Simulation summary

HISS+SOC run on SrAl, (101̄0)-oriented film, about 12 Å thick finished: calculated energy band gap = 0.00 eV
PBEsol run on RuRh₄Al₅ [P4/mmm] finished: atomic volume = 13.1 Å³/atom
MACE-MPA-0 (machine-learned potential) run on Mg₆AuZn [I4/mmm], (100)-oriented surface, 4.6 Å film finished: surface energy σ = 0.70 J/m²
PBEsol run on Ti₃In₂ [R3̄m], (101̄1)-oriented surface, 3.9 Å film finished: average nearest-neighbour interatomic distance = 2.779 angstrom, film thickness (nucleus to nucleus) = 2.920 angstrom, separation of the closest pair of atoms = 2.761 angstrom
LAK run on Ge2Sb4SeTe7 [Pm] finished: calculated energy separation between the highest filled and lowest empty states = 0.093 eV
r2SCAN run on Sr₂MgSb₂ [Cmc2₁], (100)-oriented surface, 9.5 Å film finished: valence band maximum below the vacuum level = 3.77 eV
optB86b-vdW run on LaPdAuIn [R3m], (112̄0)-oriented surface, 9.4 Å film (remark: doubtful: it includes the strain energy of another functional's geometry) finished: surface energy σ = 1.11 J/m²
PET-OMAD-S (machine-learned potential) run on RhBi4 [C2/m], neutral N interstitial, 30-atom cell, Rh-rich finished: formation enthalpy = 2.14 eV